Simulation summary

Zinc substituting for iron (Zn(Fe)) (site 2 of 5) in Co1 Fe5 (space group P-3m1) (10% Zn substitution) was studied in PBEsol+DMFT, where its maximum PM-phase persistent d-shell moment equals 1.658 Bohr magnetons and its highest instantaneous on-site magnetic moment of the d electrons equals 2.354 Bohr magnetons.